First-principles data

With DFT (r2SCAN), we obtain for Rb2Sr(CO3)2 in R-3m a field gradient Vzz (Rb) of 5.28 ×10²¹ V/m², a field gradient's asymmetry (Rb) of 0.00, a quadrupole coupling size (Rb) of 17.0 MHz, a highest NQR line (Rb) of 8.52 MHz, a field gradient Vzz (Sr) of -0.27 ×10²¹ V/m² and a field gradient's asymmetry (Sr) of 0.00. With r²SCAN shifted to the HSE06 gap, we obtain for the strontium zinc hafnium nitride SrZnHf2N4 in Cmcm a calculated onset above band gap of 0.52 eV, an onset of direct absorption at 10 per μm of 3.10 eV, a direct absorption at 589 nm of 1.1 per μm and an efficiency of an ideal solar cell 0.5 μm thick by direct absorption of 15.8 %.